First-principles data

dissociation of Cr(CO)5⁺ into Cr(CO)4 and CO⁺ in the gas phase
functional: ωB97M-V//ωB97X-D3(BJ)
remark: not checked against measurements; far from the other functionals; a ground state's spin is unsure
energy change on dissociation at 0 K: 8.30 eV

gas-phase dissociation GaMe2(PH3)⁺ → GaMe(PH3)⁺ + CH3
functional: ωB97M-V//ωB97X-D3(BJ)
remark: not checked against measurements
energy change on dissociation at 0 K: 3.32 eV